CsK2MnH6 (space group No. 139); r²SCAN; density: 2.85 g/cm³; energy above competing phases: 45 meV/atom; cohesive energy: 2.16 eV/atom
NaCdMoF6 (space group No. 149); r2SCAN+U (remark: the magnetic order is undecided); net magnetic moment: 0.0 μB per atom